Compound & Symmetry & System & Theory & E$_f$ [eV] \\
\hline
CdZnTe2 & R3m & neutral Zn vacancy, Zn-rich & r2SCAN+rVV10 & 2.37 \\
V2SiO5 & Fddd & neutral V vacancy, V-rich & r2SCAN+U & 4.98 \\
tetragonal AgBaSeF & No. 129 & neutral missing Ba atom, μ_Ba at the Ba-rich limit & r2SCAN & 6.83 \\
tetragonal In$_9$Y$_5$Li$_2$ & No. 129 & neutral missing In atom, 2c site (0.25, 0.25, 0.88), under In-rich conditions & r2SCAN & 1.25 \\
Ba2ScO4 & I4/mmm & neutral O vacancy, site 4e at 0 0 0.16, O-rich & r2SCAN & -0.04 \\
trirutile CoSb$_2$O$_6$ & - & neutral missing O atom, Wyckoff 8j, x = 0.3, y = 0.3, z = 0.33, oxygen-rich growth & r2SCAN+U & 3.96 \\
hexagonal RuCo$_3$ & No. 187 & neutral missing Ru atom, μ_Ru at the Ru-rich limit & r2SCAN & 1.15 \\
LaIr2Zn2 & P4/mmm & neutral Zn vacancy, Zn-rich & r2SCAN & 1.97 \\
SrAlGe & P-6m2 & neutral Al vacancy, Al-rich & r2SCAN & 0.44 \\
orthorhombic CoLaGe$_2$ & No. 63 & neutral missing La atom, μ_La at the La-rich limit & r2SCAN & 4.86 \\
tetragonal Al$_4$PdY$_5$ & No. 123 & neutral missing Y atom, 1a site (0, 0, 0), Y-rich conditions & r2SCAN & 1.46 \\
Ga4As3P & P-43m & neutral Ga vacancy, Ga-rich & r2SCAN & 3.90 \\